Calculated properties

Task: estimate the r2SCAN meta-GGA result for an O atom (bonded to 2 In and 1 Ga; to 3 In and 1 Ga without the defect; 3.23 Å from the defect) at an O vacancy holding two H (charge +2; as one H on metal and a hydroxyl; the missing O was bonded to 2 Ga and 1 Zn; nearest metals Ga at 1.8 Å, Ga at 1.9 Å, Zn at 2.5 Å, Zn at 3.9 Å and Ga at 3.9 Å) in InGaZnO₄ (amorphous) (remark: not checked against measurements; a learned potential made the glass; without the cell's charged background, about 0.2 eV higher per unit of positive charge; with the core hole its sign may differ).
Answer: O 1s XPS binding energy shift (initial-state approximation) referenced to the mean of all O sites in the defect-free film -0.34 eV and defect-induced initial-state shift in the O 1s binding energy of the same atom -0.28 eV